Within PBEsol on rescaled r2SCAN geometries, an isolated 1.1 nm thick (100) slab of copper dialuminide (I4/mcm) (11 atomic layers, Al termination on both faces, as-cut d12 = 1.09 Å to the subsurface Al layer, ordered H overlayer on the top face, coverage 3.5 atoms nm⁻²) (remark: not checked against measurements; partly reconstructed from the ideal cut) is found to have an energy of adsorption per hydrogen atom from 1/2 H2, negative when bound, neglecting zero-point vibrations of -0.15 eV.